Simulation summary

Formula, Symmetry, Case, Theory, Remark, Result
amorphous InGaZnO4 of low density (5.53 g/cm³), -, "O atom (bonded to 1 In and 2 Ga at 1.86 to 2.13 Å), defect-free, quenched sample 3", HSE06 on r2SCAN geometries, such values missed their lab check; a learned potential made the glass, quadrupole coupling C_Q of ¹⁷O 6.66 MHz
C, Fd-3m, "substitutional silver impurity, neutral, 3 unpaired electrons", r2SCAN, -, on-site force constant of Ag (in any direction) 36.3 eV/Å²
"molybdenum-doped monoclinic Hf0.5Zr0.5O2, S.G. P21/c, cation-site fractions 12.5% Mo and 6.25% compensating vacancies", -, "stress-free, one quasi-random Zr14Hf12Mo4O64 cell", r2SCAN, -, mean static permittivity (at fixed strain) 20.7; lowest principal static permittivity (at fixed strain) 16.9; middle principal static permittivity (at fixed strain) 21.8; highest principal static permittivity (at fixed strain) 23.4
monoclinic HfO2, P21/c, "substitutional carbon on the oxygen site, charge +3, spin 1/2, on the O site with 3 Hf at a mean 2.08 Å, about C1 symmetry, nucleus: Hf with 6 O at 2.02 to 2.28 Å and 1 C at 2.45 Å, 2.45 Å from the atom with the most spin", r2SCAN on HSE06 geometries, -, net spin on the atom (in its Voronoi cell) 0.050 electrons
amorphous Ga-Zn mixed oxide with a molar Ga-to-Zn ratio of 2:1, -, "O atom (bonded to 2 Ga and 1 Zn at 1.87 to 2.08 Å) (the higher in coupling of 2 such), defect-free, quenched sample 1", HSE06 on r2SCAN geometries, such values missed their lab check; a learned potential made the glass, quadrupole coupling C_Q of ¹⁷O 5.60 MHz
RuAl, Pm-3m, Ru-Al divacancy, r2SCAN, not checked against measurements; its lowest form is 2 × Ru vacancy plus Ru on Al's site; uses lower magnetic states in which it wasn't relaxed, binding energy (positive if they attract) (2 × Ru vacancy and Ru on Al's site) 0.34 eV
gaseous RhCp(N2)⁻, -, "doublet, anion of: (cyclopentadienyl)(dinitrogen)rhodium", ωB97X-D3(BJ), -, zero-point energy 2.443 eV
otherwise H-covered Si(111), -, "reaction CH3* + H* → CH4(g) (recombinative desorption) at two neighbouring top atoms (Ge-CH3 and Ge-H), 1.15 nm² cell", r2SCAN+rVV10, -, C-H distance at the transition state (a bond that the reaction forms) 1.42 Å; Ge-C distance at the transition state (a bond that the reaction breaks) 2.23 Å; Ge-H distance at the transition state (a bond that the reaction breaks) 1.92 Å; lower bound on the transition state's imaginary frequency 1283 cm-1